Simulation summary

DFT (r2SCAN) gives tetragonal Ta₂Ru₄SnGe (P4/mmm) a bulk modulus of 252 GPa. r2SCAN+rVV10 gives monoclinic YBiO₄ (P2/c) a bulk modulus of 144 GPa. DFT (r2SCAN) predicts that orthorhombic Cu₇Si₂ (Cmcm) has a bulk modulus of 163 GPa. r2SCAN+rVV10 predicts that triclinic Cs₂Ge₂SiO₇ (P1̄) has a bulk modulus of 56 GPa. DFT (r2SCAN) predicts that trigonal Ti₃H₅O (P3̄m1) has a bulk modulus of 88 GPa. r2SCAN+rVV10 predicts that tetragonal MgAl₂Te₄ (I4̄2m) has a bulk modulus of 34 GPa. r2SCAN+U gives triclinic PbLa₇Cu₁₆O₃₂ (P1) a bulk modulus of 154 GPa. DFT (r2SCAN) gives cubic Sc₄Cu₃Ag (Im3̄m) a bulk modulus of 94 GPa. DFT (r2SCAN) predicts that rhombohedral Pr₄Ni₂₅ (R3̄m) has a bulk modulus of 156 GPa. DFT (PBEsol) predicts that rhombohedral ScMgZrNb₂Al₅ (R3̄m) has a bulk modulus of 113 GPa. DFT (r2SCAN) predicts that orthorhombic Ca₉As₂Se₆ (Cmcm) has a bulk modulus of 46 GPa. DFT (r2SCAN) predicts that trigonal Cu₂AlO₂ (P3̄m1) has a bulk modulus of 167 GPa. DFT (r2SCAN) predicts that monoclinic EuIn₂Ga₈HfF₃₆ (C2) has a bulk modulus of 26 GPa. DFT (r2SCAN) predicts that orthorhombic ScPtAl (Imma) has a bulk modulus of 150 GPa. r2SCAN+rVV10 predicts that griceite (LiF) has a bulk modulus of 80 GPa. When it is measured, the bulk modulus is 70 GPa (isothermal, extrapolated to 0 K). DFT (r2SCAN) gives monoclinic Co₂SbTe₂Se (P2₁/c) a bulk modulus of 90 GPa. r2SCAN+D4 predicts that hexagonal WS (P6₃/m) has a bulk modulus of 41 GPa. DFT (r2SCAN) gives Mg32TeSe25S6 (R3m) a bulk modulus of 68 GPa. r2SCAN+U+rVV10 predicts that rhombohedral KNi₂TiO₃(AsO₄) (R3̄) has a bulk modulus of 103 GPa. DFT (r2SCAN) gives monoclinic TaNbC (P2₁/m) a bulk modulus of 253 GPa. DFT (r2SCAN) gives triclinic BaCaMgWO₆ (P1) a bulk modulus of 140 GPa. DFT (r2SCAN) gives orthorhombic Re₄MnIr₅ (Pmma) a bulk modulus of 344 GPa. DFT (r2SCAN) predicts that trigonal BaYHO₂ (P3₂21) has a bulk modulus of 88 GPa. DFT (r2SCAN) predicts that tetragonal Sc₂Ni₂In (P4/mbm) has a bulk modulus of 107 GPa. DFT (r2SCAN) gives Mg3ZnO4 (Cmmm) a bulk modulus of 173 GPa. DFT (r2SCAN) predicts that stibiotantalite (TaSbO₄) has a bulk modulus of 81 GPa. r2SCAN+rVV10 gives rhombohedral Y₂Mn₃Te₃O₁₈ (R3̄c) a bulk modulus of 128 GPa. DFT (r2SCAN) predicts that Ba3O2(O2) (P4/nmm) has a bulk modulus of 72 GPa. DFT (PBEsol) gives orthorhombic ScGe (Cmcm) a bulk modulus of 99 GPa. r2SCAN+rVV10 predicts that triclinic Rb₄Sr₂ZrNbO₇N (P1) has a bulk modulus of 41 GPa. DFT (r2SCAN) gives orthorhombic Pa₂Ni₈CuSi (Pmmm) a bulk modulus of 195 GPa. DFT (r2SCAN) gives cuprostibite (Cu₂Sb) a bulk modulus of 102 GPa.